Computed values

monoclinic (P21/c) Hf0.5Zr0.5O2, clamped to the polar phase's (001) plane at -1% biaxial strain, in its own lowest orientation, one quasi-random Hf16Zr16O64 cell by r2SCAN (remark: not checked against measurements) -> shortest pseudocubic lattice parameter 5.000 Å, intermediate pseudo-cubic cell parameter 5.214 Å, longest cell edge in the pseudocubic setting 5.337 Å
P42/nmc tetragonal HfO2, Al on 6.25% of cation sites, compensating O vacancies on 1.56% of O sites, clamped to the polar phase's (001) plane at -3% biaxial strain, in its own lowest orientation, one quasi-random Hf30Al2O63 cell by PBEsol (remark: not checked against measurements; the tetragonal cell is distorted, and is tetragonal only on average) -> shortest pseudocubic lattice parameter 4.848 Å, intermediate pseudo-cubic cell parameter 5.062 Å, longest cell edge in the pseudocubic setting 5.230 Å
monoclinic (P21/c) ZrO2 with Y on 6.25% of the cation sites and compensating vacancies on 1.56% of the O sites, with the dopants filling adjacent cation planes in turn, normal to the polar phase's b axis, stress-free, Zr30Y2O63 cell by PBEsol -> shortest pseudocubic lattice parameter 5.149 Å, intermediate pseudo-cubic cell parameter 5.220 Å, longest cell edge in the pseudocubic setting 5.312 Å
antipolar Pbca phase of HfO2, clamped to the polar phase's (111) plane at 0% biaxial strain, in its own lowest orientation by PBEsol (remark: not checked against measurements) -> shortest pseudocubic lattice parameter 5.001 Å, intermediate pseudo-cubic cell parameter 5.045 Å, longest cell edge in the pseudocubic setting 5.222 Å
vacancy-compensated Ba-doped HfO2 (monoclinic, P21/c) with 6.25% Ba on cation sites and 3.12% vacancies on O sites, stress-free, one quasi-random Hf30Ba2O62 cell by r2SCAN+rVV10 (remark: not checked against measurements) -> shortest pseudocubic lattice parameter 5.133 Å, intermediate pseudo-cubic cell parameter 5.141 Å, longest cell edge in the pseudocubic setting 5.369 Å
Ga-doped antipolar orthorhombic Pbca Hf0.5Zr0.5O2 with 6.25% Ga on the cation sites and 1.56% charge-compensating O vacancies on the O sites, clamped to the polar phase's (111) plane at +2% biaxial strain, in its own lowest orientation, one quasi-random Hf15Zr15Ga2O63 cell by r2SCAN (remark: not checked against measurements) -> shortest pseudocubic lattice parameter 5.064 Å, intermediate pseudo-cubic cell parameter 5.118 Å, longest cell edge in the pseudocubic setting 5.272 Å
(Gd,Sc):HfO2, tetragonal P42/nmc, 3.12% Gd plus 3.12% Sc cation-site substitution with compensating vacancies on 1.56% of O sites, stress-free, one quasi-random Hf30GdScO63 cell by LDA (remark: not checked against measurements; the tetragonal cell is distorted, and is tetragonal only on average) -> shortest pseudocubic lattice parameter 5.015 Å, intermediate pseudo-cubic cell parameter 5.042 Å, longest cell edge in the pseudocubic setting 5.103 Å
tetragonal (P42/nmc) Hf0.5Zr0.5O2 with Ge on 3.12% of the cation sites and uncompensated vacancies on 3.12% of the O sites, stress-free, one quasi-random Zr16Hf15GeO62 cell by HSE06 (remark: not checked against measurements; the tetragonal cell is distorted, and is tetragonal only on average) -> shortest pseudocubic lattice parameter 5.071 Å, intermediate pseudo-cubic cell parameter 5.072 Å, longest cell edge in the pseudocubic setting 5.207 Å